DFT results

crystal, case, method, remark, E_CBM - E(0/2-) [eV], E(0/2-) - E_VBM [eV]
interstitial O in a-InGaZnO4 at a reduced density of 5.24 g/cm³, "site forming a peroxide in charge state 0, one O bonded to two Ga (1.94 and 1.97 Å), the other to Zn (1.97 Å) and In (2.34 Å)", DD-PBE0, "a learned potential made the glass; not checked against measurements, and a related check on crystals missed; one site in one model; includes a lasting rearrangement of the glass", 1.42, 2.48